In2Al2AsPSb2 (space group Pmm2) (1 + 1 superlattice) was studied in B3LYP, where its computed band gap equals 1.20 eV. Within HSE06@PBE, a 2D slab of InS is found to have a computed band gap of 2.66 eV. Within HSE06, MnPtTe2 (space group Pmma) is found to have a computed band gap of 0.00 eV. Within PBE+D3(BJ), a 2D slab of MoSTe (two layers, turned 180°, S over Te) is found to have a computed band gap of 0.00 eV. Within PW91+SOC, TaWSiGe (space group Pmm2) (2 + 2 superlattice) is found to have a computed band gap of 0.00 eV. Within PBE+D3+U, Zn2GeSe2S2 (space group Fmm2) (1 + 1 superlattice) is found to have a computed band gap of 1.96 eV. A 2D slab of Sb2SeTe2 (two layers, parallel, Te over Te) was studied in HSE06@PBE, where its computed band gap equals 0.60 eV. AgIn (space group C2/m) was studied in PBE+D3(BJ), where its computed band gap equals 0.00 eV.